formula; system; theory; remark; result
(2×2)-O/Ru(0001) (0.25 ML, hcp hollow); "surface Ru atom (bonded to 9 Ru, and to Cl of the adsorbate; 1.2 Å below the adsorbate-free surface's top heavy atom; one of 4 alike) beside reacted WCl6 (split into Cl4W (on O and Ru) and 2 × Cl (on Ru)), adsorption density 0.99 nm⁻²"; r2SCAN ΔSCF on r2SCAN+rVV10 geometries; "its lab check passed, but had no case like this; other products may be lower"; "core-level Ru 3d5/2 binding energy (from the Fermi level, calibrated to one measured line) 279.58 eV; core-level Ru 3d5/2 binding-energy shift (relative to the substrate's own line) -0.42 eV; initial-state part of the Ru 3d5/2 shift (relative to the substrate's own line) -0.38 eV; final-state (screening) part of the Ru 3d5/2 shift (relative to the substrate's own line) -0.04 eV"
H/Si(110) (1 ML, one H on each top Si); Ru atom (bonded to 4 O) of intact adsorbed RuO4, adsorption density 0.80 nm⁻²; PBEsol ΔSCF on r2SCAN+rVV10 geometries; "its lab check passed, but had no case like this; its calibration, in a metal, may not carry over; at best metastable, as a reacted form is lower; a bond of the surface opens; less sure, as electrons probably drifted into a level that the hole pulls down; functionals disagree widely; less sure for a transition metal in a compound"; core-level Ru 3d5/2 binding energy (from the vacuum level of the adsorbate-free surface, calibrated to one measured line) 288.22 eV
bare Co(0001) surface; Ru atom (bonded to 7 C, and to Co of the surface) of intact adsorbed tricarbonyl(1,3-cyclohexadiene)ruthenium, adsorption density 1.19 nm⁻²; r2SCAN ΔSCF on r2SCAN+rVV10 geometries; "its lab check passed, but had no case like this; its calibration, in a metal, may not carry over; less sure for a transition metal in a compound"; core-level Ru 3d5/2 binding energy (from the Fermi level, calibrated to one measured line) 280.49 eV
bare In0.5Ga0.5As(110); Ru atom (bonded to 4 O, and to As of the surface) of intact adsorbed RuO4, coverage 0.69 per nm²; r2SCAN ΔSCF on r2SCAN+rVV10 geometries; "its lab check passed, but had no case like this; the alloy is an ordered stand-in; its calibration, in a metal, may not carry over; a bond of the surface opens; less sure, as electrons probably drifted into a level that the hole pulls down; less sure for a transition metal in a compound"; core-level Ru 3d5/2 binding energy (from the vacuum level of the adsorbate-free surface, calibrated to one measured line) 288.56 eV